HSE06 predicts that C on O's site next to interstitial Cu in alpha-quartz SiO2 (space group P3221) (charge +2, spin 1/2, about C1 symmetry, nucleus: Si with 3 O at 1.57 to 1.68 Å and 1 C at 1.84 Å, 1.84 Å from the atom with the most spin) (remark: may be spin-contaminated; the isotropic part lacks core polarization) has an isotropic hyperfine constant a(²⁹Si) of 28.7 MHz and a b(²⁹Si) (A∥ = a + 2b) of -2.20 MHz.
DD-PBE0 on HSE06 geometries gives B on C's site next to B on C's site in 3C-SiC (space group F-43m) (3C polytype, charge +1, spin 1/2, about Cs symmetry, nucleus: Si with 3 C at 1.88 to 1.89 Å and 1 B at 1.94 Å, 1.94 Å from the atom with the most spin, mean of 2 alike) (remark: probably depends on the cell's size; the isotropic part lacks core polarization) an isotropic hyperfine constant a(²⁹Si) of 8.46 MHz and a b(²⁹Si) (A∥ = a + 2b) of -0.38 MHz.
r2SCAN on HSE06 geometries predicts that Os on the Si site in beta-N4Si3 (charge -1, spin 1/2, about Cs symmetry, nucleus: Si with 4 N at 1.67 to 1.78 Å, 2.71 Å from the atom with the most spin) (remark: the isotropic part lacks core polarization) has an isotropic hyperfine constant a(²⁹Si) of -3.33 MHz and a b(²⁹Si) (A∥ = a + 2b) of -1.49 MHz.
r2SCAN on HSE06 geometries gives a complex of Zr on the Hf site and Si on the Hf site in baddeleyite-type HfO2 (charge +1, spin 1/2, about C1 symmetry, nucleus: Si with 5 O at 1.70 to 1.89 Å, part of the defect, 2.76 Å from the atom with the most spin) (remark: the isotropic part lacks core polarization) an isotropic hyperfine constant a(²⁹Si) of 16.9 MHz and a b(²⁹Si) (A∥ = a + 2b) of -0.49 MHz.
PBEsol on HSE06 geometries gives a complex of the Si vacancy and the O vacancy in zircon (O4SiZr) (charge -3, spin 1/2, about Cs symmetry, nucleus: Si with 4 O at 1.62 Å, 3.65 Å from the atom with the most spin) (remark: the isotropic part lacks core polarization) an isotropic hyperfine constant a(²⁹Si) of -23.3 MHz and a b(²⁹Si) (A∥ = a + 2b) of -1.02 MHz.
PBEsol on HSE06 geometries gives a complex of F in an interstitial position and substitutional Se in diamond cubic Si (charge 0, spin 1/2, about Cs symmetry, nucleus: Si with 4 Si at 2.36 to 2.37 Å, 5.83 Å from the atom with the most spin, mean of 6 alike) (remark: probably depends on the cell's size; sensitive to the k-mesh; the isotropic part lacks core polarization) an isotropic hyperfine constant a(²⁹Si) of -19.5 MHz and a b(²⁹Si) (A∥ = a + 2b) of -0.21 MHz.
r2SCAN on HSE06 geometries predicts that Co in an interstitial position in zinc-blende Si0.5Ge0.5 (an ordered alloy, charge 0, spin 3/2, about Td symmetry, nucleus: Si with 4 Ge at 2.40 Å, 9.9 Å from the atom with the most spin, mean of 12 alike) (remark: the isotropic part lacks core polarization) has an isotropic hyperfine constant a(²⁹Si) of -1.43 MHz and a b(²⁹Si) (A∥ = a + 2b) of -0.11 MHz.
r2SCAN on HSE06 geometries predicts that vanadium (V, which isn't a vacancy) on Hf's site in HfSiO4 (space group I41/amd) (charge 0, spin 1/2, about D2d symmetry, nucleus: Si with 4 O at 1.63 Å, 3.55 Å from the atom with the most spin, mean of 4 alike) (remark: the isotropic part lacks core polarization) has an isotropic hyperfine constant a(²⁹Si) of 1.31 MHz and a b(²⁹Si) (A∥ = a + 2b) of 0.21 MHz.
HSE06 gives a complex of P on the Si site and F on the O site in N2OSi2 (space group Cmc2_1, no. 36) (charge -1, spin 1/2, about C1 symmetry, nucleus: Si with 1 O at 1.64 Å and 3 N at 1.66 to 1.76 Å, 3.42 Å from the atom with the most spin, mean of 2 alike) (remark: this charge is never the stable one; the isotropic part lacks core polarization) an isotropic hyperfine constant a(²⁹Si) of -29.9 MHz and a b(²⁹Si) (A∥ = a + 2b) of -2.85 MHz.